DFT results

Compound  Space group  System  Functional  Remark  Result
Sr₂GaTaO₆  I4/m  tungsten at the tantalum position (WTa)  r²SCAN with HSE06 band edges  further charges may be stable  no. of unpaired electrons for defect charge +1 0.00; no. of unpaired electrons for defect charge 0 1; no. of unpaired electrons for defect charge -1 2; no. of unpaired electrons for defect charge -2 1
SrSbS₂F  P1̄  tin at the antimony position (SnSb), site 2i at 0.27 0.6 0.63  r²SCAN+rVV10 with HSE06 band edges  -  no. of unpaired electrons for defect charge +1 0.00; no. of unpaired electrons for defect charge 0 1; no. of unpaired electrons for defect charge -1 0.00